crystal	space group	system	functional	theoretical Eg^dir [eV]
Be3MgO4	I-42m	-1.5% biaxial strain in the (100) plane	PBEsol+D3(BJ)	5.781
ordered Sc0.5In0.5N	P4/mmm, no. 123	-3% axial strain along [110] at fixed cross-section	HSEsol	2.164